Computed values

[HSE06] GaN (gallium nitride), As–Li defect pair (As_N–Li_Ga), charge +1, spin 1/2, about C1 symmetry, nucleus: N with 3 Ga at 1.89 to 1.91 Å and 1 Li at 1.93 Å, 2.84 Å from the atom with the most spin (remark: a lower, rearranged state exists): principal component of A(¹⁴N) with the smallest absolute value = 10.9 MHz, intermediate-magnitude principal value of the ¹⁴N hyperfine tensor = 11.0 MHz, largest-magnitude principal component of the nitrogen-14 hyperfine interaction = 25.5 MHz, core polarisation term of the ¹⁴N isotropic HFCC = -4.69 MHz
[HSE06] AlN (aluminum nitride), Hg incorporated on the Al sublattice (Hg_Al), charge 0, spin 1/2, about C3v symmetry, nucleus: N with 4 Al at 1.91 to 1.92 Å, 5.25 Å from the atom with the most spin: principal component of A(¹⁴N) with the smallest absolute value = 3.37 MHz, intermediate-magnitude principal value of the ¹⁴N hyperfine tensor = 3.37 MHz, largest-magnitude principal component of the nitrogen-14 hyperfine interaction = 7.62 MHz, core polarisation term of the ¹⁴N isotropic HFCC = -1.33 MHz
[HSE06] cubic boron nitride, C–S defect pair (C_B–S_N), charge +1, spin 1/2, about C3v symmetry, nucleus: N with 4 B at 1.54 to 1.56 Å, 3.68 Å from the atom with the most spin, mean of 3 alike: principal component of A(¹⁴N) with the smallest absolute value = 4.94 MHz, intermediate-magnitude principal value of the ¹⁴N hyperfine tensor = 4.97 MHz, largest-magnitude principal component of the nitrogen-14 hyperfine interaction = 5.73 MHz, core polarisation term of the ¹⁴N isotropic HFCC = -0.09 MHz